Calculated properties

Calculations on Li2ZnTi3O8 (space group P213) (+1.6% biaxial strain in the (001) plane, other dimensions held) with rigid-ion Morse (force field) yield a strain energy of 4.822 meV per atom and a mean in-plane stress (negative in compression) of 4.357 GPa.